{"compound": "cassiterite (tin(IV) oxide)", "system": "Bi incorporated on the Sn sublattice (Bi_Sn), charge 0, spin 1/2, about D2h symmetry, nucleus: Sn with 6 O at 2.04 to 2.07 Å, 3.76 Å from the atom with the most spin, mean of 4 alike", "method": "DFT-HSE06", "remark": "the isotropic part lacks core polarization", "isotropic ¹¹⁹Sn hyperfine coupling constant A_iso [MHz]": -118, "anisotropic ¹¹⁹Sn hyperfine coupling constant b (A∥ = a + 2b) [MHz]": -2.81}